Relaxed structures from a DFT study of Mo on Al's site near the interface of amorphous Al2O3 on monolayer MoS2

They can include metastable forms and reference structures, such as a clean host or a free molecule. Learned potentials proposed many of the starting structures, and made any amorphous part.

A periodic cell (Al119H16Mo33O188S64, net moment 3 μB), relaxed in HSE06+D3(BJ):
420
Lattice="12.6898 10.9897 0 -12.6898 10.9897 0 0 0 19.6064" pbc="T T T"
S 0.432 18.153 1.536
S 0.404 1.694 1.616
S -4.334 4.418 1.561
S -1.152 4.421 1.562
S 2.006 4.42 1.585
S -5.918 7.161 1.564
S -2.751 7.171 1.559
S 0.434 7.164 1.552
S 3.608 7.158 1.564
S 6.769 7.166 1.564
S -10.661 9.907 1.563
S -7.496 9.909 1.555
S -4.331 9.909 1.558
S -1.181 9.91 1.573
S 2.032 9.905 1.578
S 5.191 9.91 1.569
S 8.352 9.914 1.563
S -9.086 12.667 1.556
S -5.918 12.662 1.553
S -2.743 12.66 1.562
S 0.412 12.675 1.62
S 3.607 12.663 1.565
S 6.77 12.663 1.564
S 9.938 12.664 1.565
S -7.507 15.407 1.559
S -4.333 15.408 1.554
S -1.151 15.406 1.552
S 2.009 15.403 1.581
S 5.184 15.404 1.563
S 3.611 18.144 1.552
S -2.756 18.165 1.552
S -1.191 20.904 1.566
Mo -2.744 3.512 3.1
Mo 0.422 3.521 3.132
Mo 3.599 3.502 3.105
Mo -4.331 6.247 3.098
Mo 5.188 6.242 3.103
Mo -1.156 6.257 3.089
Mo 2.018 6.253 3.103
Mo -9.076 8.983 3.09
Mo -5.914 8.997 3.099
Mo -2.751 8.999 3.108
Mo 0.416 8.991 3.092
Mo 3.616 8.983 3.107
Mo 6.776 8.997 3.107
Mo 9.935 9.001 3.106
Mo -7.503 11.743 3.092
Mo -4.336 11.742 3.092
Mo -1.166 11.736 3.111
Mo 5.187 11.745 3.104
Mo 8.352 11.744 3.102
Mo 11.517 11.74 3.107
Mo -10.673 11.752 3.091
Mo 2.021 11.75 3.103
Mo -5.918 14.49 3.095
Mo -2.741 14.502 3.094
Mo 0.422 14.511 3.128
Mo 3.601 14.491 3.109
Mo 6.77 14.493 3.104
Mo -4.332 17.237 3.092
Mo -1.157 17.245 3.075
Mo 2.016 17.245 3.09
Mo 5.186 17.232 3.103
Mo 0.411 19.982 3.077
S 0.422 1.666 4.643
S -4.329 4.418 4.642
S -1.168 4.449 4.633
S -5.917 7.165 4.638
S -2.742 7.165 4.632
S 0.427 7.167 4.635
S 3.608 7.155 4.649
S 6.777 7.16 4.639
S -10.686 9.895 4.583
S -7.503 9.913 4.633
S -4.335 9.917 4.643
S -1.159 9.906 4.644
S 2.008 9.896 4.604
S 5.192 9.913 4.646
S 8.357 9.917 4.649
S -9.086 12.651 4.623
S -5.92 12.658 4.633
S -2.749 12.668 4.623
S 0.427 12.663 4.648
S 3.605 12.656 4.637
S 6.771 12.661 4.644
S 9.939 12.668 4.634
S -7.501 15.399 4.64
S -4.33 15.406 4.634
S -1.168 15.444 4.625
S 2.019 15.429 4.647
S 5.186 15.404 4.646
S -2.738 18.153 4.622
S 0.424 18.159 4.62
S 3.6 18.151 4.637
S -1.158 20.896 4.637
S 2.021 4.432 4.653
H -10.695 10.543 6.587
H 1.877 10.656 6.627
H -4.163 17.695 6.721
H -4.36 7.026 6.799
H -3.789 12.405 6.955
H -9.666 13.285 7.117
H 9.135 13.14 7.169
O 2.083 2.518 7.278
H 3.209 13.31 7.325
O -1.281 14.466 7.297
O -1.34 3.52 7.36
O 2.249 13.628 7.373
O -10.406 10.812 7.468
O 2.215 10.93 7.486
O -1.094 6.616 7.673
O -4.173 6.948 7.74
O -2.153 9.203 7.714
O -7.898 12.913 7.725
O -0.978 17.463 7.736
O -4.02 17.652 7.674
O -2.119 20.032 7.667
O -0.379 11.646 7.82
O -3.334 12.548 7.783
O 4.73 13.105 7.775
O -0.36 0.591 7.872
O 3.608 4.47 7.921
O 0.736 8.902 7.877
O 9.497 12.66 7.915
O 0.738 19.832 7.898
O 6.717 15.573 8.001
Al -0.764 4.944 8.101
O 0.992 5.328 8.053
Al -1.569 12.972 8.051
O 3.931 15.825 8.066
O 1.124 16.296 8.076
Al 1.332 1.199 8.23
Al -1.376 2.048 8.235
Al -2.465 7.601 8.216
Al -0.611 15.759 8.194
O -6.613 15.966 8.15
Al -2.386 18.433 8.199
Al -0.71 20.808 8.249
Al 0.823 7.14 8.305
O 2.712 7.597 8.294
Al -0.681 9.891 8.252
Al 1.285 12.341 8.261
Al 0.766 18.077 8.325
O 2.737 18.534 8.315
Mo 4.304 6.277 8.422
O 5.992 7.559 8.366
O -8.084 9.854 8.427
Al -7.642 14.491 8.401
Al 5.316 14.645 8.399
Al 2.315 15.08 8.42
Al 1.994 3.938 8.478
Al -10.19 9.316 8.492
Al 2.503 9.393 8.479
O 4.507 10.013 8.457
Al -5.53 6.092 8.637
Al 7.171 6.26 8.618
O -7.042 7.133 8.613
Al -7.466 11.54 8.699
Al 5.154 11.692 8.698
Al 3.993 17.425 8.782
O 6.833 12.128 9.116
O 0.502 2.737 9.168
O -5.813 12.029 9.176
O 0.498 13.759 9.245
Al -7.137 8.717 9.401
Al 5.545 8.887 9.361
Al -4.072 12.398 9.432
Al 8.549 12.407 9.414
O -10.335 12.058 9.664
O 2.31 12.123 9.697
O -1.15 4.851 9.849
O -2.003 12.924 9.789
O -2.588 7.253 9.918
O -1.094 15.701 9.904
O -2.557 18.149 9.904
O -1.763 1.939 9.995
O 0.224 7.319 9.987
O -0.623 9.96 10.043
O 0.237 18.254 10.03
O -0.674 20.869 10.03
O 2.73 14.801 10.107
O 2.571 3.727 10.154
O -10.526 9.615 10.247
O 2.161 9.687 10.249
O -3.345 10.981 10.199
O 9.378 11.053 10.177
O -7.492 14.283 10.167
O 5.325 14.466 10.198
O -5.066 6.2 10.342
O -5.783 9.315 10.288
O 6.875 9.472 10.309
O -5.072 17.201 10.309
O 3.795 6.113 10.425
O -7.818 11.476 10.507
O 4.858 11.655 10.494
O 3.729 17.179 10.535
Al 1.705 13.502 10.631
O -4.664 13.58 10.632
Al 1.584 2.33 10.658
Al -0.944 3.336 10.72
O 8.044 13.578 10.657
Al -0.863 14.047 10.685
Al -1.146 17.285 10.748
Al -1.163 6.426 10.75
Al -1.59 11.253 10.796
Al 11.255 11.281 10.829
O -8.037 8.574 10.904
O 4.675 8.586 10.866
Al 0.606 8.833 10.895
Al -9.558 11.103 10.948
Al 3.155 11.166 10.926
Al -6.464 12.877 10.851
Al 6.218 12.97 10.863
Al 0.567 19.803 10.919
Al 3.979 4.417 11.058
Al -4.464 10.077 11.146
Al 8.266 10.14 11.134
Al 4.049 15.489 11.124
Al -3.739 7.167 11.349
Al -3.716 18.123 11.327
O 0.213 0.887 11.395
O -0.179 12.213 11.373
Al 3.467 7.504 11.533
Al 3.419 18.567 11.649
Al -7.065 9.958 11.748
O 0.473 3.225 11.834
Al -5.83 5.628 11.809
O 9.199 8.832 11.831
Al 5.673 9.967 11.762
O 0.591 14.318 11.823
Al -5.844 16.608 11.771
O -3.5 8.836 11.901
O -5.635 11.167 12.005
O 7.086 11.201 12.044
O -2.093 14.428 12.048
O -2.145 3.58 12.052
O -2.426 6.265 12.116
O 1.807 7.875 12.065
O -10.072 12.644 12.146
O 2.584 12.681 12.117
Al -3.831 14.111 12.061
Al 8.844 14.134 12.09
O -2.451 17.15 12.091
O 1.757 18.912 12.145
O 5.335 4.93 12.232
O -0.112 5.691 12.226
O -0.583 8.431 12.312
O 5.336 15.997 12.321
O -0.121 16.7 12.274
O -0.623 19.433 12.349
O -8.791 10.333 12.434
O 3.952 10.402 12.39
O -2.067 10.819 12.512
O 10.642 10.852 12.503
O 2.878 4.378 12.605
O -6.803 13.266 12.605
O 5.884 13.307 12.624
O 2.905 15.391 12.636
O -4.975 4.333 12.703
O 7.76 6.795 12.724
O -4.962 15.313 12.659
O -4.934 6.808 12.766
Al 0.765 1.535 12.925
Al 0.713 12.62 12.861
Al -2.124 20.125 13.031
Al 1.01 4.427 13.075
Al -1.732 4.981 13.106
Al 0.506 7.153 13.092
Al -2.077 9.12 13.079
Al 1.026 15.46 13.107
Al -1.722 15.871 13.073
Al 0.452 18.167 13.141
O 4.044 7.115 13.25
O -6.477 9.037 13.189
O 6.233 9.027 13.181
O -3.875 12.789 13.193
O 8.841 12.822 13.228
O 4.008 18.146 13.328
Al -5.603 12.244 13.608
Al 7.094 12.262 13.621
Al -9.478 13.705 13.592
Al 3.2 13.713 13.61
O 1.378 11.051 13.669
Al -2.364 12.06 13.686
Al 10.33 12.056 13.719
Al -6.595 14.805 13.65
Al 6.092 14.824 13.699
Al 3.122 10.842 13.814
O -11.272 11.035 13.817
Al -9.539 10.848 13.875
Al 3.401 5.597 13.965
Al 3.405 16.6 14.014
O -0.681 1.564 14.082
O 1.484 2.868 14.12
Al -4.577 5.74 14.126
O 1.579 5.881 14.101
Al 4.91 8.393 14.118
O -0.685 12.555 14.082
O 1.481 13.868 14.131
Al -4.551 16.695 14.069
O 1.573 16.887 14.146
Al -7.78 8.426 14.163
O -0.497 4.363 14.3
O -3.039 4.837 14.318
O -0.491 15.342 14.312
O -3.034 15.749 14.288
O 4.346 3.896 14.442
O -3.212 8.627 14.491
O 9.475 8.673 14.455
O 4.342 14.875 14.485
O -0.565 7.151 14.62
O -8.936 12.305 14.647
O 3.716 12.285 14.632
Al -5.205 9.155 14.749
Al 7.482 9.161 14.74
O -0.599 18.15 14.675
O -0.981 9.751 14.827
O -5.735 10.915 14.793
O 6.951 10.922 14.795
O -5.815 13.614 14.8
O 6.879 13.62 14.823
O -6.116 16.243 14.766
O 6.56 16.25 14.821
O -9.024 9.523 14.938
O 3.638 9.494 14.854
O -0.971 20.757 14.923
Al 0.251 10.972 15.015
Al -12.424 10.959 15.12
O -2.895 11.432 15.196
O 9.785 11.431 15.216
Al -0.094 2.849 15.376
Al -0.089 13.828 15.382
O -6.66 8.257 15.491
O 6.015 8.26 15.465
Al 0.063 5.661 15.641
O -4.224 6.569 15.744
Al 0.059 16.637 15.666
O -4.192 17.548 15.668
Al -2.535 18.123 15.727
O 3.655 5.876 15.766
Al -2.573 7.151 15.759
O 3.657 16.859 15.81
Al -0.137 8.386 15.926
Al -2.771 4.37 16.035
Al -2.655 9.809 16.002
Al 10.033 9.803 16.013
Al -2.768 15.339 16.017
Al -0.148 19.376 15.996
O 1.153 9.643 16.094
O -1.887 2.835 16.221
Al 4.444 4.347 16.201
O 0.518 12.274 16.217
O -1.875 13.814 16.228
Al 4.436 15.325 16.245
O 1.15 20.627 16.215
O 0.508 1.316 16.26
O -1.67 5.7 16.386
Al 2.877 9.529 16.438
O -4.436 9.639 16.413
O 8.246 9.63 16.409
Al -8.592 12.445 16.395
Al 4.088 12.427 16.377
O -1.674 16.664 16.388
O 0.686 4.134 16.46
Al -9.805 9.544 16.509
O 0.684 15.108 16.477
Al -5.577 16.509 16.547
Al -5.589 5.514 16.602
O 0.983 7.022 16.575
Al -5.612 11.026 16.627
Al 7.074 11.02 16.627
Al -5.653 13.757 16.559
Al 7.031 13.751 16.583
O 0.972 17.998 16.615
O -1.761 8.373 16.733
Al -2.826 12.39 16.663
Al 9.856 12.398 16.676
O 3.376 3.036 16.788
O -4.342 4.138 16.782
O 3.37 14.001 16.803
O -4.342 15.129 16.756
O -1.796 19.342 16.761
O -6.94 12.318 16.871
O 5.738 12.309 16.864
O -6.768 15.093 17.013
Al 2.652 6.628 17.06
O -4.516 12.442 17.118
O 8.165 12.436 17.136
O 5.918 15.081 17.057
Al 2.645 17.608 17.099
Al -7.113 8.086 17.178
Al 5.58 8.087 17.151
O -9.671 11.213 17.193
O 3.018 11.18 17.157
O -9.049 8.15 17.31
O 3.644 8.156 17.264
O -2.108 10.989 17.458
O 10.573 11 17.478
Al 1.993 3.848 17.584
O 6.344 6.664 17.624
Al 1.373 11.767 17.638
Al 1.986 14.809 17.602
O -6.369 6.66 17.671
O -6.728 9.792 17.682
O 5.962 9.787 17.676
Al -11.313 11.806 17.68
H -1.336 10.841 18.029
H 11.344 10.875 18.055
O 2.635 5.317 18.168
O 2.632 16.277 18.188
H 5.435 10.223 18.348
H -7.214 10.22 18.389
O 1.559 2.395 18.547
O 1.546 13.336 18.532
O 0.363 10.803 18.635
O -12.332 10.872 18.699
H 0.61 21.045 19.121
H 0.649 10.07 19.173
H 1.049 2.408 19.372
H 1.032 13.331 19.355

A periodic cell (Al119H16Mo33O188S64, charge -1), relaxed in HSE06+D3(BJ):
420
Lattice="12.6898 10.9897 0 -12.6898 10.9897 0 0 0 19.6064" pbc="T T T"
S -3.648 4.063 1.606
S -0.48 4.084 1.603
S 2.694 4.102 1.63
S -5.25 6.821 1.609
S -2.084 6.826 1.602
S 1.111 6.845 1.636
S 4.298 6.828 1.65
S 7.462 6.819 1.639
S -6.852 9.548 1.593
S -9.997 9.555 1.623
S -3.696 9.602 1.594
S 2.759 9.583 1.625
S 5.887 9.568 1.642
S 9.049 9.57 1.623
S -8.429 12.323 1.621
S -2.066 12.314 1.636
S 4.301 12.31 1.629
S 7.462 12.309 1.628
S 10.628 12.311 1.621
S -6.827 15.067 1.643
S -3.603 15.086 1.602
S -0.453 15.066 1.618
S 2.716 15.055 1.623
S 5.876 15.053 1.609
S -2.048 17.824 1.613
S 1.121 17.816 1.612
S 4.283 17.793 1.603
S 1.103 1.321 1.673
S -0.484 9.527 1.686
S -5.276 12.343 1.657
S 1.113 12.291 1.688
S -0.478 20.546 1.651
Mo -3.66 5.898 3.134
Mo -0.507 5.906 3.142
Mo -5.264 8.67 3.139
Mo -0.458 16.905 3.148
Mo 2.704 16.891 3.147
Mo 5.86 16.88 3.147
Mo -2.055 3.159 3.151
Mo 1.103 3.186 3.159
Mo 2.696 5.923 3.172
Mo 5.875 5.905 3.182
Mo -8.406 8.623 3.152
Mo -2.173 8.649 3.156
Mo 1.202 8.686 3.179
Mo 4.319 8.659 3.192
Mo 7.477 8.662 3.168
Mo -6.884 11.334 3.161
Mo -9.995 11.386 3.163
Mo -3.668 11.406 3.161
Mo -0.493 11.392 3.181
Mo 2.732 11.399 3.181
Mo 5.884 11.401 3.175
Mo 9.05 11.397 3.164
Mo 12.198 11.393 3.169
Mo -8.44 14.147 3.165
Mo 4.3 14.144 3.159
Mo 7.461 14.148 3.154
Mo -5.171 14.225 3.167
Mo -2.04 14.162 3.164
Mo 1.131 14.158 3.167
Mo -3.612 16.901 3.155
Mo -2.061 19.644 3.167
Mo 1.111 19.633 3.166
S 1.095 1.333 4.681
S -3.643 4.078 4.685
S -0.476 4.097 4.67
S 2.679 4.097 4.691
S -5.242 6.825 4.66
S -2.093 6.816 4.671
S 1.084 6.83 4.696
S 4.292 6.813 4.731
S 7.482 6.821 4.689
S -9.988 9.542 4.687
S -6.841 9.533 4.71
S -0.501 9.53 4.68
S -3.707 9.588 4.707
S 2.749 9.578 4.732
S 5.905 9.575 4.72
S 9.054 9.573 4.708
S -8.431 12.313 4.692
S -5.272 12.339 4.676
S -2.072 12.322 4.697
S 1.103 12.315 4.693
S 4.303 12.325 4.706
S 7.472 12.327 4.703
S 10.632 12.328 4.697
S -6.829 15.049 4.699
S -3.596 15.092 4.721
S -0.443 15.084 4.677
S 2.716 15.076 4.689
S 5.878 15.061 4.692
S -2.041 17.818 4.69
S 1.121 17.805 4.697
S 4.284 17.79 4.692
S -0.475 20.555 4.705
H -10.704 10.77 6.58
H 1.914 10.785 6.57
H -4.303 17.804 6.732
H -4.525 7.055 6.791
H -3.958 12.467 6.916
H 8.674 12.543 6.95
H -9.716 13.353 7.193
O 2.036 2.639 7.328
O -1.488 3.517 7.293
H 3.129 13.364 7.35
O -1.415 14.536 7.318
O 2.165 13.675 7.396
O -10.552 10.953 7.513
O 2.086 10.973 7.498
O -1.308 6.541 7.73
O -4.326 7.033 7.743
O 10.486 9.138 7.704
O -2.164 9.167 7.716
O -3.464 12.579 7.733
O -1.061 17.539 7.75
O -4.103 17.757 7.683
O -0.505 0.691 7.837
O -0.479 11.691 7.807
O 9.2 12.546 7.753
O -8.044 13.03 7.759
O 4.636 13.178 7.809
O 3.588 4.661 7.864
O 0.704 8.838 7.911
O 0.645 19.908 7.907
Al -1.747 1.992 7.98
O 0.861 5.424 8.039
Al -1.707 13.007 7.988
O 6.613 15.648 8.04
O 3.832 15.892 8.075
O 1.029 16.355 8.083
Al -0.894 4.842 8.162
Al -2.644 7.618 8.236
O 3.021 7.801 8.239
Al -0.724 9.928 8.222
Al -0.712 15.825 8.188
O -6.658 16.034 8.163
Al -2.463 18.519 8.205
Al 1.158 1.357 8.253
Al 0.331 7.138 8.265
Al 1.173 12.408 8.258
Al 0.677 18.144 8.316
O 2.632 18.617 8.329
Al -0.782 20.899 8.25
Al 1.923 4.076 8.434
Mo 4.209 6.403 8.351
O 5.865 7.534 8.429
O -8.211 9.948 8.409
O 4.471 10.114 8.424
Al -7.683 14.587 8.41
Al 5.218 14.718 8.421
Al 2.221 15.14 8.418
Al -10.308 9.411 8.472
Al 2.449 9.479 8.468
Al 7.14 6.294 8.641
O -7.165 7.218 8.606
Al -5.661 6.177 8.655
Al -7.574 11.626 8.675
Al 5.092 11.774 8.719
Al 3.882 17.496 8.776
O -5.923 12.116 9.144
O 0.448 2.909 9.195
O 6.75 12.216 9.168
O 0.4 13.817 9.243
Al 5.451 8.969 9.35
Al -7.268 8.803 9.381
Al -4.17 12.456 9.4
Al 8.499 12.511 9.428
O -2.098 2.01 9.741
O -10.533 12.176 9.709
O 2.188 12.162 9.704
O -2.115 12.967 9.744
O -1.27 4.781 9.891
O -2.727 7.258 9.932
O -1.195 15.762 9.899
O -2.639 18.23 9.911
O 0.028 7.337 9.99
O -0.705 10.016 10.013
O 0.138 18.329 10.022
O -0.742 21.006 10.044
O 2.595 3.917 10.068
O 2.631 14.856 10.105
O -10.647 9.726 10.234
O 2.066 9.715 10.225
O -3.46 11.023 10.164
O 9.228 11.08 10.185
O -7.541 14.401 10.172
O 5.221 14.524 10.22
O 3.779 6.251 10.348
O -5.915 9.406 10.272
O 6.785 9.516 10.297
O -5.132 17.272 10.327
O -5.215 6.295 10.361
O -7.945 11.593 10.469
O 4.759 11.684 10.519
O 3.633 17.238 10.532
Al 1.612 2.594 10.633
O -4.756 13.639 10.609
Al 1.602 13.562 10.628
Al -0.993 3.135 10.673
O 7.95 13.662 10.673
Al -0.971 14.095 10.655
Al -1.235 17.344 10.741
Al -1.323 6.362 10.753
O 4.563 8.701 10.841
Al -1.7 11.307 10.763
Al 10.982 11.332 10.774
Al -6.554 12.947 10.841
O -8.169 8.662 10.886
Al 0.474 8.863 10.875
Al -9.674 11.206 10.918
Al 3.039 11.223 10.936
Al 6.142 13.036 10.877
Al 0.464 19.868 10.909
Al 3.959 4.558 11.056
Al -4.578 10.138 11.134
Al 3.943 15.545 11.127
Al 8.139 10.181 11.172
O -0.301 1.317 11.344
Al -3.783 18.205 11.344
Al -3.864 7.214 11.369
O -0.304 12.274 11.357
Al 3.361 7.623 11.511
Al 3.318 18.623 11.639
Al -7.188 10.041 11.73
Al 5.542 10.071 11.745
O 0.475 3.411 11.793
Al -5.958 5.704 11.826
O 0.479 14.373 11.814
Al -5.909 16.699 11.788
O -3.609 8.893 11.889
O 9.113 8.9 11.861
O 1.677 7.907 12.01
O -5.757 11.255 11.973
O 6.967 11.276 12.039
Al -3.937 14.178 12.042
O -2.198 14.482 12.03
O -2.199 3.515 12.056
O -2.592 6.222 12.1
O 2.476 12.743 12.113
O -10.21 12.767 12.095
Al 8.751 14.209 12.103
O -2.54 17.201 12.083
O 1.66 18.985 12.125
O 5.254 5.06 12.238
O -0.255 5.779 12.243
O -0.69 8.53 12.326
O 5.214 16.065 12.338
O -0.212 16.764 12.255
O -0.719 19.509 12.336
O 3.808 10.447 12.404
O -8.905 10.457 12.399
O -2.198 10.896 12.484
O 10.486 10.921 12.498
O 2.807 4.494 12.569
O -6.917 13.355 12.589
O 5.764 13.373 12.631
O -5.062 15.38 12.647
O 2.795 15.45 12.63
O 7.686 6.875 12.743
O 7.601 15.393 12.696
Al 0.589 1.718 12.848
O -5.053 6.877 12.786
Al 0.588 12.69 12.85
Al 0.916 4.552 13.077
Al -1.839 4.963 13.086
Al 0.372 7.237 13.092
Al -2.186 9.212 13.09
Al 10.499 9.229 13.091
Al 0.92 15.524 13.096
Al -1.827 15.923 13.064
Al 0.354 18.232 13.123
O 3.928 7.224 13.22
O -6.6 9.115 13.159
O 6.116 9.112 13.156
O -3.995 12.859 13.172
O 8.7 12.895 13.234
O 3.902 18.216 13.317
Al 3.093 2.808 13.579
Al -5.719 12.323 13.595
Al 6.971 12.335 13.63
Al 3.083 13.78 13.613
O -11.44 11.147 13.651
O 1.25 11.123 13.654
Al -2.484 12.136 13.668
Al 10.206 12.15 13.696
Al -6.7 14.886 13.653
Al 5.97 14.889 13.709
Al -9.7 10.927 13.829
Al 2.991 10.917 13.827
Al 3.307 5.699 13.947
Al 3.302 16.666 14.009
O -0.805 1.66 14.069
O 1.373 2.974 14.095
Al -4.676 5.774 14.117
O 1.483 5.987 14.078
Al -7.897 8.509 14.145
Al 4.792 8.499 14.106
O -0.808 12.629 14.069
O 1.363 13.934 14.122
Al -4.646 16.765 14.082
O 1.47 16.958 14.128
O -0.597 4.439 14.301
O -3.154 4.831 14.301
O -0.599 15.412 14.299
O -3.141 15.808 14.282
O 4.233 3.978 14.432
O -3.338 8.701 14.478
O 9.345 8.732 14.471
O 4.22 14.943 14.492
O -0.687 7.227 14.627
O -9.095 12.377 14.614
O 3.591 12.357 14.64
O -0.707 18.218 14.647
Al -5.316 9.227 14.733
Al 7.366 9.233 14.738
O -1.117 9.832 14.811
O -5.855 10.985 14.765
O 6.822 10.99 14.793
O -5.926 13.687 14.785
O 6.752 13.688 14.831
O -6.218 16.317 14.753
O 6.452 16.312 14.813
O -1.11 20.829 14.818
O -9.149 9.611 14.887
O 3.525 9.58 14.869
Al -12.552 11.042 15.011
Al 0.131 11.037 15.008
O -3.027 11.51 15.174
O 9.669 11.511 15.197
Al -0.213 2.92 15.376
O 5.898 8.334 15.448
Al -0.209 13.896 15.377
O -6.78 8.341 15.47
Al -0.074 5.73 15.656
O 3.548 5.97 15.741
O -4.319 6.611 15.722
Al -2.685 7.227 15.748
Al -0.058 16.711 15.655
O -4.3 17.605 15.683
Al -2.656 18.206 15.731
O 3.54 16.934 15.801
Al -0.256 8.456 15.933
Al -0.254 19.452 15.947
Al -2.898 4.432 16.038
O 1.038 9.697 16.036
Al -2.78 9.89 15.997
Al 9.9 9.886 16.006
Al -2.888 15.416 16.018
O 1.046 20.693 16.036
O 0.405 1.366 16.202
O -2.001 2.903 16.225
Al 4.297 4.428 16.208
O 0.398 12.34 16.209
O -1.997 13.887 16.216
Al 4.3 15.398 16.259
O -1.798 5.767 16.375
O -4.562 9.713 16.393
O 8.12 9.707 16.407
Al -8.732 12.508 16.365
Al 3.95 12.498 16.393
O -1.79 16.745 16.374
O 0.563 4.201 16.46
Al -9.937 9.617 16.463
Al 2.747 9.608 16.451
Al -5.785 13.824 16.548
O 0.563 15.18 16.465
Al -5.703 16.572 16.545
Al -5.711 5.578 16.593
O 0.858 7.081 16.578
Al -5.743 11.098 16.605
Al 6.941 11.092 16.627
Al -2.956 12.466 16.647
Al 6.902 13.819 16.591
O 0.853 18.077 16.593
O -1.885 8.449 16.723
Al 9.733 12.467 16.668
O -4.467 15.193 16.746
O -1.89 19.438 16.724
O 3.239 3.098 16.758
O -4.468 4.201 16.784
O -7.075 12.39 16.826
O 3.237 14.075 16.81
O 5.607 12.382 16.865
Al 2.534 6.7 17.048
O -6.899 15.163 16.989
Al 5.448 8.155 17.137
O -4.649 12.509 17.096
O 8.04 12.502 17.125
O 5.792 15.154 17.052
Al 2.521 17.686 17.086
Al -7.24 8.163 17.157
O -9.814 11.278 17.152
O 2.867 11.26 17.165
O -9.175 8.229 17.266
O 3.519 8.227 17.254
O -2.239 11.062 17.432
O 10.448 11.06 17.454
Al 1.868 3.904 17.584
O -6.49 6.738 17.638
O 6.213 6.734 17.603
Al 1.849 14.884 17.61
O -6.862 9.869 17.651
O 5.824 9.857 17.655
Al 1.214 11.844 17.665
Al -11.458 11.868 17.654
H -1.445 10.915 17.981
H 11.249 10.916 17.992
O 2.558 5.364 18.122
O 2.508 16.354 18.171
H -7.256 10.26 18.434
H 5.35 10.27 18.379
O 1.395 2.451 18.521
O 0.201 10.774 18.518
O 1.369 13.421 18.532
O 0.225 21.779 18.507
H 0.241 10.371 19.387
H 0.309 21.381 19.372
H 1.214 2.418 19.472
H 1.19 13.379 19.483
